Calculated properties

The band of the antisymmetric N-C stretch of CH2 bonded to C and N (mixed with the rock of CH3 bonded to C; 3 modes per cell) at the reacting site after the step O-H* + Hf(NEt2)4 → O-Hf(NEt2)3* + HNEt2 on Q³ α-cristobalite SiO2(101) surface (4.9 SiOH nm⁻²) (simulation cell of 1.6 nm²) was studied in r2SCAN+rVV10 (remark: such values missed their lab check in r2SCAN+rVV10; the product may have lower forms), where its harmonic wavenumber (intensity-weighted mean) equals 1149 cm-1.
The recoil ejection of S from the surface of initially bare Cu(111), then modified (added S: 18.2 per nm²) (kick along the outward normal to the S atom, which has 3 S-Cu bonds to the surface and is outermost, 0.66 nm² cell at 0 K) was studied in DFT-r2SCAN, where its mean length of its S-Cu bonds to the surface (before the kick) equals 2.19 Å, its Bader charge of the kicked S (before the kick) equals -0.59 e and its mean Bader charge of the Cu bonded to it (before the kick) equals 0.50 e.
Within PBEsol ΔSCF on r2SCAN+rVV10 geometries, a C atom (in C8H18HfO2; bonded to O and 3 C; one of 2 alike) of the adsorbed product of the step O-H* + O-Hf(OtBu)3* → (O)2Hf(OtBu)2* + tBuOH (earlier: Hf(OtBu)4 binds at O-H and loses OtBu as tBuOH) on HfO2(-111) (monoclinic, hydroxylated, 2.3 terminal OH nm⁻² + 2.3 bridging OH nm⁻²) (adsorbed at an areal density of 0.76/nm²) (remark: its lab check passed, but had no case like this; the product may have lower forms) is found to have a core-level C 1s binding energy (from the vacuum level of the adsorbate-free surface, calibrated to one measured line) of 291.38 eV.
Silver replacing platinum at the pure edge (1/2)⟨110⟩ dislocation in cubic Pt (Fm-3m, #225) (b = 1/2⟨110⟩, ξ ∥ ⟨112⟩, (111) glide plane, defect repeated periodically every 9.6 Å along the line) was studied in DFT-PBEsol, where its distance from Ag to its nearest atom (at the core) equals 2.68 Å, its Löwdin charge of Ag (at the core) equals 0.43 e, its distance of its best site from the core's centre equals 1.4 Å and its excess Voronoi volume of its best site in the clean core equals 8.3 %.
Within RPBE//rev-vdW-DF2, the reaction Ti(N(CH3)2)2Cl2* → Ti(N(CH3)2)Cl2* + N(CH3)2* on Si-terminated C54-TiSi2(111) precovered with 7.3 CH3 per nm² (A = 1.36 nm²) (remark: the surface itself rearranges; the layer rearranges into a lower form than its reference; an adsorbed state may be short-lived; the layer has a lower arrangement that the search missed; counts from the reactant's rearranged layer; the top may be too high, as its layer is in a higher form than the reactant's; may include a further rebuilding of the surface; a lower path, on which other bonds change too, may exist; the reactant is unbound in this method, so this means little) is found to have an activation barrier from the adsorbed reactant of 5.80 eV.
Within rev-vdW-DF2, atomic nitrogen incorporated interstitially just below the Al-terminated (110) facet of Al3Ta (N coverage of 1.4 atoms/nm², most favorable site 2.15 to 5 Å beneath the surface) is found to have a vibrational frequency of N in the fixed host (lowest of three modes) of 441 cm⁻¹, a vibrational frequency of N in the fixed host (middle of three modes) of 454 cm⁻¹ and a vibrational frequency of N in the fixed host (highest of three modes) of 490 cm⁻¹.
Ta(CH3)3Cl2* dissociation to Ta(CH3)2Cl2* and CH3* on Si-precovered, Si-terminated TaSi2(10-12) (11.8 added atoms/nm²) (A = 1.53 nm²) was studied in RPBE//rev-vdW-DF2 (remark: the surface itself rearranges; no saddle, as the path falls straight to the products; further bonds break past the saddle), where its energy of the proposed path's top relative to the gas-phase reactant equals 0.71 eV.
Within r2SCAN+rVV10, the ligand transfer F* + SiHCl(CH3)2 → Cl* + SiHF(CH3)2, which hands Cl to the added Hf atom (originally bonded to 6 F) on HfF4(100) with one added HfF4 unit (1.52 nm² cell) (remark: this method missed its lab check on barriers; a more strongly bound state lies off this path) is found to have an overall barrier (largest rise from any state to a later one, desorption included) of 0.80 eV.
a regular As-As bond near the interface of Al2O3 on As-terminated In0.5Ga0.5As(001) (1.2 Å into the In0.5Ga0.5As from interface 1, the upper As-terminated (001) face of In0.5Ga0.5As against Al2O3, total charge 0, reaction: among the atoms of As-As + NH3, a step that breaks As-Al, O-Al and N-H and forms As-H) was studied in r2SCAN + harmonic transition-state theory (remark: one path at one site in one model; a more direct path may be much lower; the reactants have a lower arrangement; only H's modes are counted; no tunnelling; not checked against measurements), where its kinetic isotope effect on the forward rate, hydrogen over deuterium (at 125 °C) equals 5.9 and its kinetic isotope effect on the forward rate, hydrogen over deuterium (at 400 °C) equals 2.9.
The band of the bend of SH bonded to Ge (2 modes per cell) at the reacting site before the step S-H* + MoO2Cl2 → S-MoO2Cl* + HCl on Ge(100)-(2×1) with coadsorbed SH and H (one pair per dimer, all SH along one edge of the dimer row) (simulation cell of 1.3 nm²) was studied in rev-vdW-DF2, where its harmonic wavenumber (intensity-weighted mean) equals 704 cm-1.
CH3CH2CH* → CH3CH2C* + H* on Al/Cu-terminated θ-CuAl2(101) was studied in rev-vdW-DF2 (remark: this method missed its lab check), where its activation barrier from the adsorbed reactant equals 1.15 eV.
hcp Ru (21-31) twin boundary, Ge segregant (one solute per 0.93 nm² of boundary area) was studied in DFT-PBEsol (remark: the same calculation in r2SCAN missed its lab check), where its segregation energy from a substitutional site in bulk Ru (negative if bound) (most stable site) equals -1.08 eV.
Within ωB97M-V/SMD//B3LYP-D4 with no outer waters and a literature proton hydration energy, the formation of neutral [Ba(C6H4O2)(H2O)6] from [Ba(C6H5O2)(H2O)8]⁺ in aqueous solution with release of H⁺ and 2 H2O (ligand, in any protonation state: catecholate) (remark: this method missed its lab check; the method's mean absolute error on like measurements is 4.1 log units) is found to have a pKa at 25 °C of 10.3 and a standard Gibbs energy of reaction at 25 °C of 58.6 kJ/mol.
An O atom (bonded to 1 In and 2 Ga; 3.97 Å from the defect) at interstitial H (charge -1; as a hydroxyl; nearest metals Ga at 2.6 Å, Ga at 2.7 Å, Ga at 2.8 Å, Ga at 2.9 Å and Ga at 3.0 Å) in amorphous In-Ga-O with In:Ga = 1:5 was studied in DFT-r2SCAN (remark: such values missed their lab check; a learned potential made the glass; metals trap two of the electrons, and in HSE06 such forms are almost never as stable as charge +1; includes a lasting rearrangement of the glass), where its quadrupole coupling C_Q of ¹⁷O equals 6.39 MHz and its field-gradient asymmetry η equals 0.26.
Within DFT-r2SCAN, Al at the Zn position in sphalerite ZnSe (in the q = +1 charge state) is found to have a distance from Al to Se (the 4 nearest Se) of 2.41 Å and a stretching force constant between Al and Se (the 4 nearest Se) of 5.8 eV/Å².
An In atom (bonded to 6 O at 2.13 to 2.40 Å) in amorphous In-Ga-Zn oxide (In:Ga:Zn = 3:2:1) (defect-free, quenched sample 7) was studied in r2SCAN with semicore states (remark: such values missed their lab check, which had only other elements; a learned potential made the glass), where its quadrupole coupling C_Q of ¹¹⁵In equals 135 MHz.
Within CCSD(T)//ωB97X-D3(BJ), the gas-phase dissociation GaBr3(NCMe) → GaBr3 + MeCN (NCMe: acetonitrile) (remark: not checked against measurements) is found to have a bond dissociation energy at 0 K of 0.85 eV.
Nb at the Zn position in cubic ZnTe was studied in DD-RSH-CAM, where its distance from the Nb atom to its nearest neighbour, Te (charge -3) equals 2.53 Å and its displacement of the Nb atom from the lattice site (charge -3) equals 0.94 Å.
the reaction of H3O⁺(aq) with the SiGe model cluster GeH(SiH3)2-SiH3 that hydrolyzes the Ge–Si bond (with 3 extra water molecules treated explicitly, 1 mol L⁻¹ etchant, direct pathway involving no adduct) was studied in PBE0-D3(BJ)/SMD//B3LYP-D4 (remark: this method missed its lab check; ωB97M-V's barriers for Ge and SiGe are far above those from measured etch rates), where its Gibbs energy barrier at 25 °C (largest rise from the reactants or any minimum reached first) equals 203.9 kJ/mol and its log10 of the Eyring rate per bond in s⁻¹ (25 °C, 1 mol/L of etchant) equals -22.9.
Within DFT-r2SCAN, an In atom (bonded to 7 O; 3.69 Å from the defect) at an O vacancy holding one H (charge +1; as H on metal; the missing O was bonded to 1 In and 2 Ga; nearest metals Ga at 1.7 Å, Ga at 2.2 Å, In at 2.3 Å, In at 3.0 Å and Zn at 3.4 Å) in In-Ga-Zn oxide (amorphous, 2:1:1 metal atomic ratio) (remark: not checked against measurements; a learned potential made the glass; without the cell's charged background, about 0.2 eV higher per unit of positive charge; with the core hole its sign may differ) is found to have an initial-state In 1s binding-energy shift (relative to its element's mean in the defect-free film) of 0.13 eV and an initial-state In 1s binding-energy shift (relative to the same atom without the defect) of -0.01 eV.
Zn at the Sn position adjacent to Zn at the Sn position in cassiterite (SnO2) (charge -3, spin 1/2, about Cs symmetry, nucleus: Zn with 6 O at 2.01 to 2.15 Å, part of the defect, 2.15 Å from the atom with the most spin) was studied in PBEsol on HSE06 geometries (remark: a mean over unlike nuclei or directions; another electronic state than HSE06's), where its quadrupole coupling eQVzz/h of ⁶⁷Zn equals 3.78 MHz and its net spin on the atom (in its Voronoi cell) equals 0.037 electrons.
the reaction CH3CHCH2* → CH2CHCH2* + H* on Si-terminated PtSi(011) (axes b < a < c) precovered with 12.7 Pt per nm² (1.58 nm² cell) was studied in rev-vdW-DF2 (remark: this method missed its lab check on clean surfaces' barriers; the layer has a lower arrangement that the search missed; the surface itself rearranges; counts from the reactant's rearranged layer; the layer is metastable), where its energy of the transition state relative to the gas-phase reactant equals -0.62 eV.
The reaction P=O + HCl → P(Cl)-OH of one molecule with one P=O bond in borophosphosilicate glass with three B and two P to 14 Si (modelled as Si28B6P4O75) (at one 1.45 Å bond picked as typical, with the attacked P bonded to O at 1.45, O at 1.56, O at 1.56 and O at 1.58 Å, and the double bond's O to 1 P) was studied in transition-state theory on r2SCAN+rVV10 (remark: not checked against measurements; the glass is a bond-switching model; may be several orders of magnitude too high; rough, as the saddle's unstable mode wasn't resolved; includes a lasting rearrangement of the glass; no tunnelling or back reaction), where its log10 of the rate per bond in s⁻¹ (in equilibrium with the gas at 1 bar, 25 °C) equals -10.3.
Within r2SCAN with semicore states, an O atom (bonded to 4 In at 2.07 to 2.38 Å) in amorphous form of In2O3 (quenched structure 6, no defects) (remark: such values missed their lab check; a learned potential made the glass) is found to have a quadrupole coupling C_Q of ¹⁷O of 2.82 MHz.
P at the Si position adjacent to La at the Hf position in tetragonal HfSiO4 (I4_1/amd, #141) (charge +1, spin 1/2, about C2v symmetry, nucleus: Si with 4 O at 1.61 to 1.62 Å, 1.62 Å from the atom with the most spin) was studied in DFT-HSE06 (remark: the isotropic part lacks core polarization), where its isotropic ²⁹Si hyperfine coupling a equals 14.5 MHz and its axial ²⁹Si hyperfine coupling b (A∥ = a + 2b) equals -0.14 MHz.
[SrBr(H2O)6]+ (solvent: water) (seven-coordinate pentagonal bipyramid, singlet spin state) was studied in B3LYP-D4/C-PCM with no outer waters, where its O-H bond length of the most positive H equals 0.970 Å, its zero-point energy equals 366.8 kJ/mol and its coordination number of Sr equals 7.
Within LAK on r2SCAN geometries, an In atom (bonded to 5 O at 2.01 to 2.19 Å) in In-Ga-Zn oxide (amorphous, 4:1:1 metal atomic ratio) (quenched structure 7, no defects) (remark: such values missed their lab check, which had only other elements; a learned potential made the glass) is found to have a quadrupole coupling C_Q of ¹¹⁵In of 286 MHz.
Within ωB97M-V/C-PCM//B3LYP-D4, oxidation of the Ge-H bond of GeH(SiH3)2-H (SiGe cluster model) by peracetic acid(aq) with HF(aq) (3 extra waters included explicitly, relative to the preassociated etchant at 1 M, single-step oxidation path) (remark: this method missed its lab check) is found to have a Gibbs energy of the reactant complex relative to the separated reactants (25 °C) of 35.3 kJ/mol and a Gibbs energy of the product complex relative to the separated reactants (25 °C) of -332.9 kJ/mol.
Within DFT-r2SCAN, a Ga atom (bonded to 4 O; 3.10 Å from the defect) at interstitial H (charge -1; as H on metal; nearest metals Zn at 1.7 Å, Ga at 2.0 Å, Zn at 2.0 Å, Ga at 3.1 Å and Zn at 3.2 Å) in In-Ga-Zn oxide (amorphous, 2:1:2 metal atomic ratio) (remark: not checked against measurements; a learned potential made the glass; usually not the lowest form at this charge; without the cell's charged background, about 0.2 eV higher per unit of positive charge; with the core hole its sign may differ) is found to have an initial-state Ga 1s binding-energy shift (relative to its element's mean in the defect-free film) of -0.12 eV and an initial-state Ga 1s binding-energy shift (relative to the same atom without the defect) of -0.02 eV.
Within DFT-PBEsol, orthorhombic Pca2₁ Hf0.5Zr0.5O2 (lattice-matched to the polar phase's (101) plane under +2% biaxial strain, own minimum-energy orientation, cation disorder from a single Hf16Zr16O64 SQS) (remark: not checked against measurements) is found to have an energy relative to the polar Pca21 film of 0.0 meV per formula unit.
Within DFT-r2SCAN, B-on-Ga substitution at the As-core perfect 60° dislocation of cubic GaAs (F-43m, #216) (Burgers vector 1/2⟨110⟩, line along ⟨110⟩, glide plane (111), core structure: glide set, with a 5/7 ring and a single period, one defect per 16.0 Å of line) is found to have a distance from B to its nearest atom (at the core, charge 0) of 2.09 Å, a Löwdin charge of B (at the core, charge 0) of -0.42 e, a distance of its best site from the core's centre (charge 0) of 3.0 Å and an excess Voronoi volume of its best site in the clean core (charge 0) of -6.3 %.
gaseous CrS (name: chromium monosulfide) was studied in binary-encounter-Bethe (BEB) theory on Hartree-Fock orbitals with an ωB97M-V threshold (remark: not checked against measurements; its ionization threshold is unsure; spin-contaminated), where its electron-impact ionization rate coefficient (Maxwellian electrons, kT = 2 eV) equals 7.6e-16 m³/s and its electron-impact ionization rate coefficient (Maxwellian electrons, kT = 3 eV) equals 4.2e-15 m³/s.